Calculated properties

Task: estimate the GFN1-xTB (tight binding) result for Ti₆O (P-31m, trigonal) (remark: without LO-TO splitting).
Answer: maximum zone-center phonon frequency (no LO-TO splitting) 315 1/cm